Computed values

(101) TiNb2Ru3 surface (space group No. 123), d_slab = 11.6 Å / DFT-r2SCAN / mean NN distance 2.592 Å / film thickness t from the outermost nuclear positions 10.31 Å / shortest interatomic distance 2.488 Å
(11-20) ZrAuGa surface (space group No. 186), d_slab = 6.5 Å / DFT-r2SCAN / mean NN distance 2.717 Å / film thickness t from the outermost nuclear positions 4.970 Å / shortest interatomic distance 2.617 Å
La4SbTe7 (space group P-4m2), neutral La vacancy (next to 9 Te), 24-atom cell, from the pure elements / SevenNet-0 (machine-learned potential) / formation enthalpy 4.81 eV
TiIrCoAl (space group F-43m), Ru substituting for Ir, 1 in 8 / DFT-r2SCAN / unit cell dimension a 5.984 Å / average distance from the dopant site to its 8 nearest neighbors 2.574 Å / change in cell volume per atom -0.362 %
Y4AsSe3 (space group I4/mmm), Bi substituting for Y (next to 2 As and 4 Se), 1 in 16 / SevenNet-0 (machine-learned potential) / substitution energy 3.49 eV
BeCN2 (space group No. 119) / r2SCAN+rVV10 / formation enthalpy -0.59 eV atom⁻¹
thortveitite-type dicalcium diarsenate (space group No. 12) / HISS / calculated E_g^dir 6.848 eV
Sr2HgAsSb (space group Cmc21), (100) surface, 4.6 Å film / TASK / electron affinity χ 2.12 eV
Hf3Ir2CuAl3 (space group No. 157), point defect In(Ir), 1 in every 6 substituted / DFT-PBEsol / substitution energy 2.60 eV
Ba3PAs (space group No. 65), point defect Sn(As) (4-fold site), 1 in every 6 substituted / r2SCAN+D3(BJ)-ATM / net μ_spin per cell 1 Bohr magnetons / maximum spin magnetic moment on a single atom 0.451 Bohr magnetons
caesium hexafluorobromate (CsBrF6) (space group No. 166), point defect Cl(Br), 1 in every 4 substituted / DFT-PBEsol / substitution energy 2.45 eV
BaAgSb (space group No. 194), point defect Cd(Ag), 1 in every 8 substituted / DFT-r2SCAN / unit cell dimension a 4.876 Å / length of lattice vector c 9.346 Å / average distance from the dopant site to its 3 nearest neighbors 2.851 Å / change in cell volume per atom 0.765 %